Computed values

W4S3Se5 (space group P3m1), +1.5% uniaxial strain along [0001] by rev-vdW-DF2 -> harmonic mean of the directional hole effective masses 0.946 m0, total energy per atom referenced to zero strain 0.498 meV per atom, σ (uniaxial, tension positive) 0.654 GPa
In4AlGaSe3S3 (space group No. 8), -1% biaxial strain parallel to (001) by PBE+D3(BJ) -> harmonic mean of the directional hole effective masses 0.406 m0, total energy per atom referenced to zero strain 1.009 meV per atom, ⟨σ∥⟩ (tension positive) -0.692 GPa
Ba2PbGeF12 (space group No. 12), under uniaxial strain of -4.5% in the [010] direction by PW91 -> harmonic mean of the directional hole effective masses 3.944 m0, total energy per atom referenced to zero strain 4.460 meV per atom, σ (uniaxial, tension positive) -1.649 GPa
Ge3HfO8 (space group No. 71), under uniaxial strain of -0.75% in the [010] direction by DFT-PBE -> harmonic mean of the directional hole effective masses 1.622 m0, total energy per atom referenced to zero strain 0.568 meV per atom, σ (uniaxial, tension positive) -2.287 GPa
K2TaNbO6 (space group R3m) by rev-vdW-DF2 (remark: doubtful) -> harmonic mean of the directional hole effective masses 1.537 m0
ZrSnO4 (space group No. 7) by DFT-PBEsol -> harmonic mean of the directional hole effective masses 2.332 m0
HfZrSnS6 (space group P3m1), -2% biaxial strain in the (0001) plane by DFT (LDA) -> harmonic mean of the directional hole effective masses 0.346 m0
ordered Zr0.25Hf0.75O2 (space group No. 10) by vdW-DF-cx -> harmonic mean of the directional hole effective masses 1.998 m0